First-principles data

[DFT-PBEsol] BaPd2Ge2 (space group I4/mmm, #139), at 8 gigapascals: density of states within about 0.2 eV of the Fermi level = 0.738 states/eV per atom
[vdW-DF-cx] Si2CGe (space group Pmn2_1, #31): density of states within about 0.2 eV of the Fermi level = 0.125 states/eV per atom